formula; system; method; remark; result
IrF₃/IrAl(110) with mixed Al/Ir termination; -; RPBE//rev-vdW-DF2; the same calculation in rev-vdW-DF2 missed its lab check on binding energies; "adsorption free energy in the harmonic approximation at 200 °C and 10 Pa -2.77 eV; adsorption free energy in the harmonic approximation at 300 °C and 10 Pa -2.47 eV; adsorption free energy in the harmonic approximation at 400 °C and 10 Pa -2.17 eV"
β-Si₃N₄(0001) surface with 6.0 Cl atoms and 6.0 NH groups per nm²; etch step (*N)2(*NH)SiCl + HF(g) + HF(g) → (*N)2(*NH)SiF + HCl(g) + HF(g) (HF replacing Cl, with a second HF as the proton's relay), 1.50 nm² cell; HSE06-D3(BJ)//r2SCAN+rVV10 with a CCSD(T) cluster correction; r2SCAN+rVV10 missed its lab check on barriers; "ΔE‡ relative to the adsorbed reactants 1.95 eV; TS energy relative to isolated reactants 1.47 eV; backward barrier from the surface-bound products 2.45 eV"
gaseous Rh(OH)3; name: trihydroxorhodium; binary-encounter-Bethe (BEB) theory on Hartree-Fock orbitals with an ωB97M-V threshold; "not checked against measurements; Hartree-Fock's electronic state may differ from DFT's"; "total electron-impact ionization cross section at 10 eV 0.0509 Å²; total electron-impact ionization cross section at 12 eV 0.243 Å²; total electron-impact ionization cross section at 15 eV 0.804 Å²; total electron-impact ionization cross section at 20 eV 2.56 Å²; total electron-impact ionization cross section at 30 eV 5.61 Å²; total electron-impact ionization cross section at 50 eV 8.53 Å²"
bare C54-phase TiSi₂(001); "surface Si atom (bonded to 2 Si and 3 Ti, and to O of the adsorbate; level with the adsorbate-free surface's top heavy atom) beside intact adsorbed acetone, coverage 0.64 per nm²"; RPBE ΔSCF on r2SCAN+rVV10 geometries; "its lab check passed, but had no case like this; the thin slab distorts; the surface is metastable, as it has a lower form"; "Fermi-referenced Si 2p3/2 XPS binding energy calibrated to a single measured peak 99.85 eV; ΔBE(Si 2p3/2) vs. the substrate peak 0.78 eV"